When a hydroxyl's O at interstitial H (charge -1; with two electrons trapped on metals) in amorphous InGaZnO4 (cooled at 270 K/ps) is calculated with r²SCAN (remark: such values missed their lab check; a learned potential made the glass; some sites may ionize in a larger cell; some sites aren't minima in HSE06; most sites include a lasting rearrangement of the glass; most sites are probably less stable than at charge +1), the mean magnitude of the ¹⁷O quadrupolar coupling constant C_Q over the 5 sites coordinated by 2 In and 1 Zn is 4.97 MHz, the mean magnitude of the ¹⁷O quadrupolar coupling constant C_Q over the 3 sites coordinated by 1 In and 1 Ga is 6.38 MHz, the size of the quadrupole coupling C_Q of ¹⁷O (mean over the 4 sites where it's bonded to 1 In, 1 Ga and 1 Zn) is 6.06 MHz and the mean magnitude of the ¹⁷O quadrupolar coupling constant C_Q over the 4 sites coordinated by 1 In and 2 Zn is 5.67 MHz.